otherwise hydrogen-covered silicon (001)-(2×1) surface, reaction SiHCl3(g) → SiHCl2* + Cl* (dissociative adsorption) at neighbouring atoms of two dimers in one row (bare Si and bare Si), surface cell area 2.36 nm²
functional: r²SCAN+rVV10
ZPE(TS) − ZPE(adsorbed state): -0.02 eV
ZPE correction to the transition state energy, referenced to the separated reactants: -0.02 eV
ΔZPE_ads before reaction: 0.01 eV
zero-point vibrational contribution to the energy of reaction, with the separated reactants as the zero of energy and the product as the final state: 0.03 eV